First-principles data

Cs5HBr3F (space group Cm, monoclinic) was studied in optPBE-vdW, where its theoretical band gap equals 3.09 eV.
K6Fr2Te3Se (space group Fmm2, orthorhombic) (in the Fr2Rb6Te3Se lattice) was studied in HSE06 hybrid DFT, where its theoretical band gap equals 2.24 eV.
Within DFT-LDA, alpha-ThSi2-type LaGe2 (+1.5% [001] uniaxial strain, lateral dimensions fixed) is found to have a theoretical band gap of 0.00 eV. In the lab, unstrained LaGe2 (ThSi2 type (tI12), I41/amd) shows a band gap of 0 eV (a metal, no gap).
In3PtLa (space group I4mm, tetragonal) ((001) biaxial strain, ε = +1%) was studied in r2SCAN+D3(BJ)-ATM+SOC, where its theoretical band gap equals 0.00 eV.
Sn2SrCs2Se4 (space group C2/m, monoclinic) was studied in HSE06 hybrid DFT, where its theoretical band gap equals 1.22 eV.
Fe2LaSi2 (space group I4/mmm, tetragonal) was studied in HSE06 hybrid DFT, where its theoretical band gap equals 0.00 eV.
Ti2ScLuO7 (space group C2, monoclinic) was studied in PBEsol+DMFT, where its theoretical band gap equals 5.21 eV.
Within rev-vdW-DF2, Al6CuPdBa2 (space group R-3m, rhombohedral) is found to have a theoretical band gap of 0.00 eV.
Within HSE06 hybrid DFT, GeTe2 (space group P4_12_12, tetragonal) is found to have a theoretical band gap of 1.03 eV. In experiments on GeTe2 (phase not stated), the optical gap is 0.7 eV (film, crystallised by annealing at 200 C, 100 nm thick, Tauc plot).
Nb3N (space group R-3c, rhombohedral) was studied in HISS, where its theoretical band gap equals 0.00 eV.
Within PBE0, Al2SbAs (space group P-4m2, tetragonal) (superlattice period 3 + 3) is found to have a theoretical band gap of 2.24 eV.
Ba2CrSbO6 (space group Fm-3m) was studied in r2SCAN+SOC, where its theoretical band gap equals 0.95 eV.
SnCd2GeP4 (space group I-4, tetragonal) ((100) biaxial strain, ε = +2.4%) was studied in DD-RSH-CAM+SOC, where its theoretical band gap equals 1.13 eV.
ZrGeO4 (space group C2/m, monoclinic) (in the TiGeO4 lattice) was studied in r2SCAN+D3(BJ)-ATM, where its theoretical band gap equals 4.16 eV.
Within WC, MgCaCs2Sb2 (space group P-4m2, tetragonal) is found to have a theoretical band gap of 1.15 eV.
Within HSE06 hybrid DFT, ErPtSb (space group F-43m) (remark: doubtful) is found to have a theoretical band gap of 0.59 eV.